{"formula": "Ag4Au7Pd", "sg": "P-1", "case": "neutral gold vacancy (V_Au) (site 2 of 4), 24-site supercell, all Δμ = 0 relative to the elemental phases", "xc": "SOGGA", "remark": "doubtful: it includes the strain energy of another functional's geometry", "formation energy E_f [eV]": 1.40}